DFT results

crystal	method	remark	distance to the closest W atom at the energetically most favorable site [Å]	h$_{ad}$ at the global-minimum site (zero at the clean surface's outermost atom) [Å]	q$_{Bader}$ at the most stable adsorption site [e]	magnitude of the adatom's Hirshfeld magnetic moment (spin only) at the lowest-energy site [μ_B]
a single Mo adatom on W(110) with Sb in a quarter of its top layer	r2SCAN+rVV10	the adatom is metastable, as it's lower once it enters or rearranges the surface; the added element's arrangement is assumed	2.42	0.80	-0.06	0.00